Calculated properties

Q: What does r2SCAN give for RbZn₄SbAs₂ (P4/nmm)?
A: The mean atomic volume is 24.0 Å3/atom.